Calculated properties

HfZrSSe$_{3}$, atomically thin sheet by r2SCAN+D3(BJ)-ATM -> ionization potential 6.08 eV
monoclinic HfZr$_{7}$O$_{4}$ (Cm, no. 8) by MACE-MPA-0 (machine-learned potential) -> formation energy -1.86 eV per atom
tetragonal PdPb$_{2}$ (I4/mcm, no. 140) by r2SCAN meta-GGA -> density of states within about 0.4 eV of the Fermi level 0.450 states/eV per atom, shear modulus (Hill average) 18.98 GPa, Young's modulus (Hill average) 52.45 GPa, elastic constant C11 110.7 GPa, elastic constant C12 58.94 GPa, elastic constant C13 56.03 GPa
VSiO3 (C2/c), (001) surface, 5.0 Å film by r2SCAN meta-GGA (remark: not the ground state) -> ionization potential 4.51 eV
orthorhombic Mn$_{5}$Ge (Cmmm, no. 65) by DFT (PBEsol) (remark: doubtful) -> density of states within about 0.2 eV of the Fermi level 1.103 states/eV per atom, spin polarisation near the Fermi level 8.85 %, shear modulus (Hill average) 91.22 GPa, Young's modulus (Hill average) 239.1 GPa, largest spin moment on one atom 2.489 μB, Poisson's ratio (Hill average) 0.311
triclinic CuC$_{4}$NH$_{3}$I (P-1, no. 2), atomically thin sheet, 2L by r2SCAN+D3(BJ) -> electron affinity 3.57 eV
ZnCd3Ga2N2O4 (P1) by r2SCAN meta-GGA -> volume 13.8 Å³ per atom
PbGe2F6 (C2/m) by DFT (PBEsol) -> mean electron effective mass 0.77 electron masses
CsCl-type ruthenium aluminide, vanadium substituting for Ru, sublattice concentration 1/16 by BEEF-vdW (remark: doubtful: it includes the strain energy of another functional's geometry) -> substitution energy 0.66 eV
rhombohedral ZnPbF$_{6}$ (R-3, no. 148), (10-10) face, 7.6 Å thick film by DFT-LDA -> electron affinity 8.18 eV
rhombohedral Li$_{3}$MoO$_{3}$F$_{3}$ (R3, no. 146) by DFT (PBEsol) -> density 3.617 g/cm³, mean distance to the nearest neighbour 1.889 Å, lattice constant a 5.046 Å, lattice constant c 13.85 Å, mean distance from Li to its 6 nearest neighbours 2.081 Å
hexagonal Ag$_{3}$Zn$_{3}$Al (P6$_{3}$/m, no. 176) by HSE06 hybrid DFT -> calculated band gap 0.00 eV
monoclinic Ba$_{2}$CuAu$_{3}$P$_{8}$ (C2, no. 5) by r2SCAN-L (remark: doubtful: it includes the strain energy of another functional's geometry) -> formation energy -0.50 eV per atom
monoclinic LuVO$_{4}$ (lutetium orthovanadate) (C2/c, no. 15), Pt substituting for Lu, sublattice concentration 1/4 by r2SCAN meta-GGA -> net spin moment of the cell 1 μB, largest spin moment on one atom 0.506 μB
MgZn2O3 (C2221), (110) surface, 12.9 Å film by PBEsol+D3(BJ) -> electron affinity 4.78 eV
orthorhombic BaCoGa$_{4}$ (Pmma, no. 51), Cu substituting for Co, sublattice concentration 1/4 by DFT-LDA (remark: doubtful: it includes the strain energy of another functional's geometry) -> substitution energy 0.58 eV
LaZrSi (P4/nmm) by HSE06 hybrid DFT -> density of states within about 0.2 eV of the Fermi level 0.912 states/eV per atom
rhombohedral SrCa$_{2}$Ga$_{9}$ (R-3m, no. 166) by DFT (PBEsol) -> density of states within about 0.4 eV of the Fermi level 0.419 states/eV per atom, highest zone-centre vibration of the computed cell 211.8 cm⁻¹
tetragonal TaNi$_{9}$Si$_{2}$ (P4/mmm, no. 123), neutral vacant Ni site (site 2 of 4), 48-atom supercell, referenced to the pure elements by DFT (PBEsol) -> formation energy 1.69 eV
monoclinic Mn$_{2}$Fe (C2/c, no. 15), (001) face, 5.9 Å thick film by DFT (PBEsol) (remark: doubtful) -> density of states within about 0.2 eV of the Fermi level 1.828 states/eV per atom
orthorhombic Cs$_{3}$Y$_{3}$Zn$_{3}$BiSe$_{8}$ (Cmcm, no. 63), far configuration by r2SCAN meta-GGA -> shortest distance between the two Bi atoms 6.140 Å
triclinic Y$_{4}$SeS$_{7}$ (P1, no. 1) by DFT (PBEsol) -> formation energy -1.78 eV per atom
Ti2PtAl3 (P63/mmc), (10-10) surface, 8.9 Å film by r2SCAN meta-GGA -> density of states within about 0.2 eV of the Fermi level 0.649 states/eV per atom, spin polarisation near the Fermi level -10.34 %, largest spin moment on one atom 0.830 μB
orthorhombic Ge$_{2}$Si$_{2}$C (Imm2, no. 44), (100) face, 5.4 Å thick film by DFT (PBEsol) (remark: doubtful: the cells may differ in a second way, such as a distortion that only some of them made, so their differences needn't come from the stated change) -> density of states within about 0.2 eV of the Fermi level 0.324 states/eV per atom